DFT-r2SCAN gives CaIn2PbBr6 (space group R3) a formation energy per atom of -1.4 eV atom⁻¹.
GFN1-xTB (tight binding) predicts that Ge4PbC3 (space group P3m1, trigonal) has a bulk modulus B0 of 102 GPa.
DFT-PBEsol predicts that Ru3Ga (space group I4/mmm, tetragonal) (on the lattice of Mn3Ga) (remark: without LO-TO splitting) has a highest optical phonon frequency at Γ of 333 cm-1.
Stillinger-Weber (force field) predicts that Hg8SeTe7 (space group P-42m) has a mean atomic volume of 33 Å^3/atom.
DFT-PBEsol gives TaPtGa (space group P63/mmc, hexagonal) (remark: without LO-TO splitting) a highest optical phonon frequency at Γ of 237 cm-1.
DFT-HSE06 predicts that InGa3NP2As (space group Pmm2, orthorhombic) (+3% biaxial strain in the (001) plane, other dimensions held) has a calculated band gap Eg of 0.6 eV.
optB88-vdW gives MgRhCuGa (space group F-43m, cubic) a formation energy per atom of -0.4 eV atom⁻¹.
DFT-PBEsol predicts that NaAlS2 (space group R-3m, rhombohedral) has an electron effective mass m* of 0.22 m0.
DFT-HSE06 gives Hf2ZrAlC4 (space group Pmmm) a mean atomic volume of 12 Å^3/atom.
rMS-RPBEl predicts that GaAlN2 (space group P4/mmm) (-1% biaxial strain in the (100) plane) has a calculated band gap Eg of 1.3 eV.
DFT-r2SCAN predicts that Ag2Ga2SSe3 (space group C2, monoclinic) (+1.6% biaxial strain in the (001) plane, other dimensions held) (remark: without LO-TO splitting) has a highest optical phonon frequency at Γ of 320 cm-1.
SevenNet-l3i5+D3(BJ) (machine-learned potential) gives KNa2P (space group Fm-3m) a lowest ω_opt(Γ) (< 0 if imaginary) of 127.9 cm-1.
DFT-HSE06 gives InAlB2P4 (space group Pmm2, orthorhombic) (at 5 GPa) a calculated band gap Eg of 0.9 eV.
SevenNet-0 (machine-learned potential) gives Rb2K3LiO2Te (space group Pmm2, orthorhombic) a bulk modulus B0 of 20 GPa.
DFT-HSE06 gives AuCd-type MoPt (-2.4% biaxial strain in the (010) plane) a calculated band gap Eg of 0.0 eV.
DFT-HSE06 predicts that 4H hexagonal Ag (+2.4% uniaxial strain along [11-20], other dimensions held) has a density of states within about 0.2 eV of the Fermi energy of 0.242 states/eV per atom, a mean Fermi speed of 14.77 10⁵ m/s, a strain energy of 3.702 meV atom⁻¹ and a stress along the uniaxial loading direction (positive for tension) of 2.735 GPa.